Calculated properties

| compound | symmetry | case | functional | substitution energy [eV] |
|---|---|---|---|---|
| Sr₂Ca₆Ir | No. 225 | platinum on the iridium site, substituted fraction x = 1/4 | DFT-HSE06 | -1.3 |